Q: What does HSEsol give for AlCu2LaMg in I-4m2?
A: The DOS within ~0.2 eV of EF is 0.624 states/eV per atom.

Q: What does optB88-vdW give for B11 CuTi (+1.5% (110) biaxial strain)?
A: The DOS within ~0.2 eV of EF is 0.627 states/eV per atom, the avg. Fermi velocity vF is 3.804 10⁵ m/s, the E_strained − E_unstrained is 4.471 meV atom⁻¹ and the average of the two in-plane principal stresses (tension taken as positive) is 3.425 GPa.

Q: What does r2SCAN give for SnHgCdMgO4 in Cm?
A: The DOS within ~0.2 eV of EF is 0.089 states/eV per atom.

Task: estimate the PBEsol result for CuTaHf in P4/mmm.
Answer: DOS within ~0.2 eV of EF 0.988 states/eV per atom, isotropic shear modulus μ (Hill approximation) 36.06 GPa, Young's modulus (Voigt–Reuss–Hill average) 100.7 GPa, elastic tensor component C11 188.5 GPa, elastic tensor component C12 146.9 GPa and elastic tensor component C13 152.2 GPa

Q: What does HSE06 give for V2Hf4CN in P-3m1?
A: The DOS within ~0.2 eV of EF is 0.454 states/eV per atom, the spin polarization ratio near the Fermi energy is -15.03 % and the maximum local spin moment is 2.129 μB.

Task: estimate the LDA result for Al3Ag2Sr in P6/mmm.
Answer: DOS within ~0.2 eV of EF 0.291 states/eV per atom

Task: estimate the HSE06 result for Ba2CuZnSn2 in P-6m2.
Answer: DOS within ~0.2 eV of EF 0.308 states/eV per atom

Q: What does r2SCAN give for RhCa2 in I4/mmm?
A: The DOS within ~0.2 eV of EF is 0.502 states/eV per atom, the avg. Fermi velocity vF is 6.274 10⁵ m/s, the direction-averaged ωp is 4.868 eV, the unscreened plasma energy in the basal plane is 4.918 eV, the Drude ħω_p (c-axis component) is 4.766 eV and the ρ × λ (directional average) is 15.19 10⁻¹⁶ Ω m².